Relaxed structures from a DFT study of interstitial F at the C core of the 30° Shockley partial in SiC (F-43m)

They can include metastable forms and reference structures, such as a clean host or a free molecule. Learned potentials proposed many of the starting structures, and made any amorphous part.

The defect in the dipole's cell (C288FSi288, charge +3), relaxed in r2SCAN:
577
Lattice="16.4965 -15.1155 0.7512 15.6266 15.1155 -0.6638 0 0 12.3218" pbc="T T T"
C 9.608 7.23 -0.279
C 13.222 4.709 -0.15
Si 20.337 5.351 -0.156
C 20.322 7.226 -0.161
Si 11.405 7.852 -0.196
Si 22.092 7.853 -0.213
C 11.42 9.75 -0.176
C 16.857 2.198 -0.053
Si 18.615 2.834 -0.072
C 18.575 4.715 -0.117
Si 15.004 5.338 -0.123
C 14.985 7.224 -0.134
Si 16.765 7.85 -0.124
C 16.766 9.736 -0.099
Si 13.217 10.369 -0.111
Si 18.541 10.357 -0.11
C 18.552 12.243 -0.05
Si 16.942 0.314 0.034
C 13.259 12.264 -0.042
Si 15.06 12.897 -0.015
Si 9.972 -2.271 0.195
Si 20.644 -2.198 0.187
C 22.522 -5.335 0.316
C 24.324 -2.762 0.34
Si 8.259 -4.842 0.388
Si 24.313 -4.697 0.386
C 8.278 -3.025 0.415
C 6.464 -5.399 0.474
Si 4.677 -2.246 0.594
Si 26.155 -2.21 0.618
C 4.681 -0.334 0.735
C 31.666 -0.321 0.85
Si 2.995 0.325 0.765
C 26.323 -0.303 0.866
Si 29.921 0.323 0.887
C 3.231 2.211 0.917
Si 5.056 2.822 0.984
Si 26.557 2.911 1.119
C 5.1 4.709 1.055
Si 24.766 0.517 1.197
C 26.551 4.767 1.166
Si 6.906 5.312 1.18
Si 8.707 7.864 1.236
C 8.754 2.116 1.301
C 24.782 2.31 1.264
C 10.516 4.689 1.317
Si 22.995 5.383 1.299
C 22.989 7.245 1.31
C 7.248 -0.566 1.414
Si 10.558 2.797 1.371
Si 21.259 2.859 1.415
C 15.902 4.709 1.426
C 21.237 4.731 1.377
Si 12.311 5.328 1.374
Si 17.674 5.339 1.421
C 12.3 7.221 1.359
C 17.655 7.222 1.412
Si 14.09 7.848 1.403
Si 19.428 7.847 1.389
C 14.1 9.74 1.429
C 19.424 9.727 1.412
Si 8.961 0.249 1.516
C 14.175 2.192 1.461
C 19.519 2.205 1.475
Si 15.948 2.825 1.471
Si 15.887 10.366 1.451
C 15.921 12.257 1.515
Si 17.703 12.892 1.516
C 12.475 -0.329 1.561
C 17.859 -0.318 1.587
C 23.208 -0.283 1.606
Si 14.259 0.309 1.552
Si 19.609 0.324 1.572
C 14.399 -12.899 1.688
Si 16.187 -12.266 1.67
C 16.232 -10.379 1.729
Si 18.02 -9.751 1.741
C 14.452 -5.346 1.744
Si 16.226 -4.718 1.731
C 16.181 -2.833 1.678
Si 12.604 -2.214 1.681
Si 17.949 -2.204 1.682
Si 12.702 -9.729 1.775
C 12.695 -7.854 1.794
C 18.035 -7.862 1.761
Si 14.472 -7.228 1.761
Si 19.823 -7.239 1.797
C 19.818 -5.344 1.778
Si 10.89 -4.739 1.809
Si 21.603 -4.718 1.828
C 10.848 -2.849 1.756
C 21.578 -2.814 1.77
Si 23.363 -2.188 1.818
C 23.416 -7.892 1.913
Si 9.142 -7.258 1.906
C 9.131 -5.397 1.926
Si 7.363 -2.391 1.932
C 25.216 -5.335 1.963
Si 5.568 -4.78 2.031
Si 27.021 -4.736 2.103
C 5.578 -2.903 2.075
C 27.051 -2.828 2.171
Si 5.709 0.292 2.224
Si 28.873 -2.22 2.253
C 2.16 -0.327 2.301
Si 0.421 0.318 2.334
C 28.987 -0.317 2.401
Si 27.274 0.364 2.467
C 5.97 2.156 2.525
C 27.378 2.239 2.638
Si 25.67 5.384 2.733
Si 7.805 2.739 2.779
Si 23.872 2.922 2.83
C 7.81 4.655 2.756
C 23.892 4.768 2.822
Si 9.604 5.314 2.833
C 9.606 7.223 2.802
C 11.475 2.178 2.948
C 13.217 4.704 2.931
Si 20.337 5.353 2.924
C 14.985 7.222 2.947
C 20.323 7.229 2.918
Si 11.401 7.85 2.885
Si 22.093 7.86 2.864
C 11.414 9.753 2.904
C 16.855 2.196 3.022
C 22.158 2.232 2.96
Si 13.263 2.818 2.981
Si 18.613 2.834 3.006
C 18.574 4.715 2.961
Si 15 5.335 2.957
Si 16.766 7.85 2.957
C 16.772 9.739 2.981
Si 13.213 10.368 2.969
Si 18.551 10.364 2.97
C 13.247 12.265 3.038
C 18.588 12.256 3.025
C 15.181 -0.322 3.1
C 20.522 -0.311 3.138
Si 11.57 0.298 3.094
Si 16.94 0.312 3.101
Si 22.237 0.369 3.087
Si 15.048 12.895 3.067
C 17.052 -12.903 3.201
Si 13.541 -12.253 3.247
Si 18.851 -12.271 3.218
C 13.51 -2.839 3.223
C 18.865 -2.831 3.246
Si 15.272 -2.207 3.2
C 9.765 -0.359 3.152
C 13.569 -10.371 3.301
C 18.904 -10.383 3.283
Si 20.701 -9.765 3.338
Si 15.353 -9.743 3.278
C 15.358 -7.859 3.297
Si 11.807 -7.235 3.347
Si 17.14 -7.233 3.298
C 11.788 -5.358 3.334
C 17.126 -5.345 3.281
Si 13.557 -4.723 3.283
Si 18.906 -4.721 3.301
Si 9.949 -2.235 3.302
Si 20.637 -2.202 3.271
C 10.036 -7.875 3.417
C 20.721 -7.869 3.351
Si 22.515 -7.25 3.427
C 22.519 -5.338 3.398
C 24.317 -2.769 3.427
Si 8.226 -4.766 3.477
Si 24.311 -4.703 3.471
C 8.195 -2.857 3.501
C 6.457 -5.383 3.552
Si 4.748 -2.249 3.663
Si 26.145 -2.21 3.704
C 4.896 -0.354 3.778
Si 3.111 0.307 3.837
C 26.293 -0.297 3.945
C 31.63 -0.322 3.932
Si 29.891 0.327 3.973
C 3.248 2.2 3.995
Si 5.06 2.816 4.064
C 5.1 4.71 4.132
Si 26.548 2.913 4.216
C 26.548 4.767 4.254
Si 6.904 5.314 4.259
Si 8.707 7.864 4.317
Si 24.749 0.52 4.366
C 8.747 2.123 4.397
C 24.772 2.314 4.359
C 10.517 4.69 4.401
Si 22.991 5.388 4.38
C 12.301 7.223 4.438
C 22.988 7.249 4.382
C 14.185 2.195 4.537
Si 10.552 2.795 4.457
Si 15.954 2.827 4.549
Si 21.252 2.859 4.504
C 15.905 4.711 4.505
C 21.235 4.732 4.455
Si 12.311 5.329 4.455
Si 17.676 5.341 4.501
C 17.658 7.223 4.492
Si 14.091 7.849 4.482
Si 19.43 7.85 4.47
C 14.102 9.742 4.507
C 19.427 9.728 4.494
Si 15.89 10.368 4.529
C 12.531 -0.33 4.622
Si 14.285 0.31 4.619
C 19.512 2.205 4.553
C 15.927 12.26 4.587
Si 17.713 12.895 4.585
C 17.845 -0.319 4.657
C 23.18 -0.287 4.68
Si 19.589 0.323 4.651
C 14.387 -12.898 4.77
Si 16.18 -12.265 4.753
C 16.228 -10.378 4.81
Si 18.017 -9.749 4.823
C 18.032 -7.861 4.842
Si 14.47 -7.229 4.842
C 14.45 -5.346 4.825
Si 16.223 -4.72 4.812
C 10.864 -2.863 4.821
C 16.176 -2.834 4.756
Si 12.616 -2.215 4.752
Si 17.942 -2.205 4.76
Si 8.915 0.256 4.778
Si 12.699 -9.729 4.86
C 12.693 -7.854 4.878
Si 19.821 -7.239 4.879
C 19.815 -5.344 4.859
Si 10.896 -4.743 4.88
Si 21.6 -4.718 4.911
C 21.571 -2.816 4.853
Si 23.353 -2.185 4.905
C 23.415 -7.89 4.992
Si 9.141 -7.256 4.968
C 9.134 -5.395 4.973
C 25.215 -5.335 5.044
Si 5.571 -4.772 5.119
Si 7.334 -2.306 5.131
Si 27.018 -4.729 5.186
C 5.574 -2.905 5.176
C 27.044 -2.818 5.257
Si 28.866 -2.216 5.337
C 2.18 -0.324 5.344
Si 0.433 0.319 5.389
Si 5.708 0.291 5.401
C 28.969 -0.314 5.489
Si 27.247 0.366 5.595
C 5.953 2.177 5.61
C 7.336 -0.493 5.676
C 27.371 2.241 5.727
C 7.809 4.672 5.837
Si 25.66 5.395 5.819
Si 7.799 2.761 5.857
Si 23.865 2.932 5.929
C 23.881 4.784 5.899
Si 9.607 5.322 5.912
C 9.608 7.23 5.882
Si 22.094 7.862 5.943
C 11.509 2.187 6.024
C 22.148 2.228 6.036
C 13.228 4.714 6.01
C 18.577 4.717 6.042
Si 15.008 5.341 6.037
Si 20.339 5.355 6.005
C 14.989 7.227 6.027
C 20.325 7.229 5.998
Si 11.404 7.855 5.964
Si 16.768 7.853 6.036
C 11.419 9.756 5.981
Si 13.218 10.372 6.047
Si 18.549 10.364 6.049
C 16.86 2.199 6.103
Si 13.282 2.829 6.057
Si 18.616 2.836 6.089
C 16.772 9.739 6.061
C 18.568 12.249 6.105
C 13.258 12.267 6.113
Si 15.061 12.898 6.143
C 9.986 -0.366 6.206
C 15.194 -0.319 6.182
C 20.488 -0.308 6.203
Si 11.682 0.303 6.157
Si 16.946 0.314 6.182
Si 22.213 0.351 6.169
C 17.054 -12.903 6.276
Si 13.534 -12.254 6.332
Si 18.854 -12.272 6.294
C 13.511 -2.837 6.304
C 18.856 -2.832 6.325
Si 15.275 -2.204 6.281
Si 20.624 -2.197 6.35
C 13.567 -10.372 6.383
C 18.905 -10.383 6.359
Si 20.701 -9.766 6.416
Si 15.351 -9.744 6.36
C 15.357 -7.859 6.379
C 20.721 -7.869 6.432
Si 11.804 -7.229 6.43
Si 17.138 -7.233 6.379
C 11.784 -5.352 6.417
C 17.123 -5.346 6.362
Si 13.555 -4.72 6.364
Si 18.902 -4.722 6.381
Si 9.996 -2.254 6.372
C 10.027 -7.853 6.499
Si 22.514 -7.247 6.506
C 22.518 -5.336 6.478
Si 8.257 -4.814 6.543
C 8.28 -2.993 6.545
C 24.315 -2.767 6.506
C 6.468 -5.39 6.63
Si 24.311 -4.696 6.551
Si 4.705 -2.23 6.736
Si 26.141 -2.183 6.8
C 4.734 -0.335 6.856
Si 3.044 0.321 6.922
C 31.662 -0.32 7.002
Si 29.916 0.325 7.047
C 26.279 -0.279 7.077
C 3.235 2.212 7.079
Si 5.058 2.823 7.14
C 5.1 4.715 7.217
Si 26.522 2.91 7.301
C 26.546 4.771 7.333
Si 6.905 5.324 7.338
C 7.383 -0.49 7.406
C 24.748 2.354 7.427
Si 8.709 7.871 7.395
C 8.801 2.153 7.452
Si 10.584 2.82 7.524
C 10.534 4.709 7.477
C 21.238 4.736 7.538
Si 12.322 5.342 7.532
Si 22.992 5.4 7.462
C 12.307 7.233 7.517
C 22.988 7.263 7.467
Si 19.436 7.858 7.549
C 14.199 2.202 7.619
C 19.516 2.208 7.638
Si 15.963 2.833 7.63
Si 21.26 2.858 7.584
C 15.912 4.717 7.586
Si 17.682 5.347 7.582
C 17.663 7.229 7.573
Si 14.096 7.856 7.562
C 14.105 9.747 7.588
C 19.436 9.738 7.572
Si 15.893 10.371 7.61
C 12.581 -0.322 7.715
C 17.846 -0.317 7.747
C 23.084 -0.309 7.689
Si 9.035 0.278 7.654
Si 14.317 0.317 7.711
Si 19.591 0.323 7.731
C 15.93 12.263 7.672
Si 17.718 12.896 7.669
C 14.395 -12.899 7.847
Si 16.184 -12.267 7.831
C 16.177 -2.832 7.839
Si 12.63 -2.207 7.842
Si 17.943 -2.204 7.843
Si 24.716 0.536 7.75
C 16.23 -10.38 7.89
Si 18.019 -9.752 7.903
Si 12.696 -9.729 7.94
C 18.033 -7.863 7.923
Si 14.47 -7.228 7.922
C 14.451 -5.345 7.905
C 19.812 -5.347 7.939
Si 16.224 -4.718 7.892
C 10.872 -2.853 7.92
C 21.556 -2.824 7.93
C 12.694 -7.854 7.957
Si 19.82 -7.24 7.959
Si 10.899 -4.733 7.97
Si 21.595 -4.719 7.99
Si 7.368 -2.284 8.025
Si 23.329 -2.17 7.962
C 23.416 -7.883 8.072
Si 9.14 -7.239 8.067
C 9.132 -5.37 8.084
C 25.219 -5.33 8.123
Si 5.581 -4.755 8.187
C 5.598 -2.881 8.227
Si 27.024 -4.728 8.262
C 27.06 -2.827 8.332
Si 5.812 0.278 8.302
Si 28.881 -2.216 8.413
C 2.18 -0.325 8.449
Si 0.435 0.319 8.486
C 29.02 -0.319 8.56
Si 27.299 0.337 8.642
C 5.999 2.159 8.668
C 27.377 2.231 8.8
Si 7.831 2.772 8.908
C 7.82 4.678 8.909
Si 25.665 5.396 8.896
Si 23.886 2.962 8.997
C 23.88 4.806 8.986
Si 9.616 5.333 8.986
C 9.612 7.236 8.96
Si 11.408 7.858 9.043
Si 22.099 7.877 9.026
C 11.519 2.204 9.103
C 22.166 2.23 9.12
Si 13.292 2.838 9.136
C 13.234 4.722 9.09
C 18.58 4.721 9.124
Si 15.013 5.346 9.117
Si 20.343 5.36 9.085
C 14.993 7.233 9.107
C 20.33 7.239 9.08
Si 16.773 7.858 9.116
C 16.779 9.746 9.142
C 11.421 9.755 9.062
Si 13.218 10.372 9.129
Si 18.559 10.371 9.128
C 9.964 -0.328 9.223
Si 11.69 0.32 9.213
Si 22.219 0.342 9.233
C 16.863 2.202 9.188
Si 18.619 2.838 9.171
C 13.257 12.266 9.197
C 18.601 12.262 9.186
Si 15.057 12.898 9.224
C 15.201 -0.316 9.278
C 20.493 -0.309 9.3
Si 16.953 0.316 9.273
C 17.057 -12.902 9.36
Si 13.533 -12.256 9.408
Si 18.855 -12.272 9.375
C 18.906 -10.383 9.444
Si 15.351 -9.744 9.439
C 17.124 -5.345 9.443
Si 13.561 -4.72 9.446
C 13.52 -2.837 9.39
C 18.858 -2.831 9.409
Si 15.281 -2.202 9.367
Si 20.628 -2.199 9.431
C 13.569 -10.372 9.462
Si 20.703 -9.764 9.497
C 15.358 -7.858 9.459
C 20.723 -7.867 9.514
Si 11.81 -7.23 9.509
Si 17.139 -7.232 9.459
C 11.794 -5.355 9.497
Si 18.903 -4.721 9.462
Si 9.984 -2.207 9.45
C 10.037 -7.86 9.577
Si 22.517 -7.243 9.587
C 22.523 -5.331 9.557
Si 8.231 -4.721 9.632
Si 24.316 -4.685 9.626
C 24.33 -2.747 9.576
C 6.466 -5.36 9.714
C 8.2 -2.779 9.652
Si 4.765 -2.232 9.81
Si 26.177 -2.192 9.873
C 4.927 -0.342 9.92
Si 3.127 0.304 9.983
C 31.651 -0.322 10.087
F 7.594 -0.051 10.125
Si 29.914 0.323 10.13
Si 24.782 0.533 10.135
C 26.421 -0.315 10.175
C 3.26 2.199 10.153
Si 5.076 2.81 10.2
C 5.109 4.705 10.292
Si 26.546 2.916 10.375
C 26.556 4.776 10.411
Si 6.911 5.318 10.415
C 8.815 2.201 10.537
C 24.788 2.348 10.51
Si 22.993 5.398 10.543
C 22.988 7.26 10.549
Si 8.709 7.87 10.475
Si 10.601 2.848 10.606
C 10.538 4.724 10.556
C 21.238 4.735 10.619
Si 12.326 5.347 10.612
C 12.309 7.235 10.598
Si 14.096 7.856 10.643
Si 19.432 7.852 10.631
Si 9.107 0.38 10.651
C 14.19 2.199 10.703
C 19.52 2.208 10.72
Si 15.958 2.83 10.713
Si 21.263 2.859 10.656
C 15.908 4.715 10.667
Si 17.679 5.344 10.663
C 17.66 7.227 10.654
C 14.105 9.747 10.668
C 19.429 9.733 10.658
Si 15.892 10.37 10.69
C 15.928 12.262 10.749
Si 17.714 12.895 10.743
C 12.539 -0.324 10.798
C 17.853 -0.316 10.839
C 23.215 -0.269 10.805
Si 14.295 0.314 10.796
Si 19.6 0.325 10.818
C 14.396 -12.899 10.926
Si 16.184 -12.265 10.91
C 16.18 -2.831 10.924
Si 12.624 -2.212 10.917
Si 17.947 -2.203 10.927
C 16.231 -10.377 10.97
Si 12.702 -9.726 11.019
Si 18.019 -9.748 10.982
C 12.697 -7.85 11.039
C 18.035 -7.859 11.003
Si 14.473 -7.226 11.004
Si 19.823 -7.237 11.039
C 14.452 -5.343 10.989
C 19.818 -5.341 11.019
Si 10.9 -4.739 11.039
Si 16.226 -4.717 10.975
C 10.868 -2.857 10.981
C 21.579 -2.81 11.008
Si 23.363 -2.155 11.044
Si 9.142 -7.246 11.125
C 9.133 -5.38 11.129
Si 21.605 -4.711 11.069
C 23.418 -7.888 11.153
C 25.219 -5.33 11.202
Si 5.575 -4.775 11.283
Si 27.025 -4.736 11.345
Si 7.343 -2.335 11.336
C 5.565 -2.894 11.351
C 27.063 -2.839 11.419
Si 28.883 -2.216 11.499
C 2.181 -0.323 11.498
Si 0.434 0.318 11.547
Si 5.634 0.324 11.584
C 29.02 -0.318 11.659
Si 27.298 0.346 11.703
C 5.975 2.172 11.768
C 27.39 2.232 11.879
Si 7.821 2.757 12.009
Si 23.893 2.928 12.047
C 7.813 4.666 11.995
Si 25.667 5.397 11.971
C 23.89 4.78 12.064
Si 9.61 5.325 12.071
C 11.49 2.184 12.184
C 22.17 2.239 12.199
Si 13.274 2.823 12.22
C 6.983 -0.688 12.327
C 9.819 -0.366 12.286
Si 11.611 0.298 12.294
Si 22.261 0.372 12.289
C 17.059 -12.903 12.435
Si 18.858 -12.271 12.448
Si 15.273 -2.204 12.448
C 15.18 -0.319 12.361
C 20.536 -0.306 12.38
Si 13.543 -12.255 12.487
C 13.573 -10.372 12.542
C 18.908 -10.383 12.518
Si 15.354 -9.743 12.52
C 15.36 -7.858 12.539
Si 17.142 -7.231 12.539
C 17.128 -5.343 12.523
Si 13.555 -4.719 12.527
Si 18.908 -4.719 12.542
C 13.508 -2.835 12.473
C 18.87 -2.828 12.489
Si 20.705 -9.769 12.574
C 20.724 -7.871 12.592
Si 11.806 -7.228 12.589
C 11.783 -5.349 12.579
C 10.029 -7.852 12.656
Si 22.517 -7.248 12.667
